{"compound": "Ba4SI3", "space_group": "R-3m", "method": "r²SCAN+rVV10", "E_f [eV atom⁻¹]": -1.80}
{"compound": "MgCdZn2Te4", "space_group": "I-42m", "method": "Boltzmann equation in r²SCAN+rVV10", "r2SCAN BTE coherent share of κ_lat at 300 K [%]": 1.43, "κ_L anisotropy (max/min) at 300 K from the r²SCAN phonon BTE": 1.13, "minimum over directions of the lattice thermal conductivity κ_l at 300 K from r2SCAN Boltzmann transport [W/mK]": 5.77, "⟨Γ/ω⟩ (phonon BTE, r2SCAN, 300 K) [%]": 1.15, "r2SCAN BTE lattice thermal conductivity at 300 K, averaged over x, y and z [W/mK]": 6.25}
{"compound": "Sr2HfO4", "space_group": "P42/ncm", "method": "Boltzmann equation in r²SCAN", "r2SCAN BTE coherent share of κ_lat at 300 K [%]": 27.50, "κ_L anisotropy (max/min) at 300 K from the r²SCAN phonon BTE": 1.80, "minimum over directions of the lattice thermal conductivity κ_l at 300 K from r2SCAN Boltzmann transport [W/mK]": 1.53, "⟨Γ/ω⟩ (phonon BTE, r2SCAN, 300 K) [%]": 4.76, "orientationally averaged κ_lat at 300 K from r2SCAN [W/mK]": 2.35}
{"compound": "Na2Sr6Ir", "space_group": "Fm-3m", "method": "r²SCAN", "incompressibility [GPa]": 13}